First-principles data

1. Sr3CeTh2N6 (C2/m): DFT-r2SCAN nearest neighbours (Ce–N) 2.46 Å, nearest neighbours (Th–N) 2.49 Å, nearest neighbours (Sr–N) 2.74 Å
2. K2BaOsO4 (No. 119): r2SCAN shifted to the HSE06 gap refractive index at 589 nm (across c) 2.17, refractive index at 589 nm (along c) 1.95
3. hausmannite (Mn3O4): r2SCAN+U field gradient Vzz (O) -2.90 ×10²¹ V/m², field gradient's asymmetry (O) 0.34, quadrupole coupling size (O) 1.80 MHz, highest NQR line (O) 0.527 MHz
4. Y2FeB10 (Pbam): DFT-r2SCAN mean Bader basin volume (Y) 13.9 Å³, mean Bader basin volume (Fe) 10.7 Å³, mean Bader basin volume (B) 8.9 Å³
5. CuCr2PaO8 (I-4m2): r2SCAN+U volume 12.6 Å³/atom
6. Y2N (No. 166): r2SCAN+rVV10 states at the Fermi level 0.34 per eV per atom
7. LaCoC2 (No. 38): DFT-r2SCAN colour CIELAB (L*) 71, colour CIELAB (a*) -2, colour CIELAB (b*) 0.00, colour CIELAB (C*) 2
8. Fe3Co3Ni2 (No. 71): r2SCAN + spin-orbit coupling orbital moments (spins along b, Ni) 0.042 μB, orbital moments (spins along c, Ni) 0.041 μB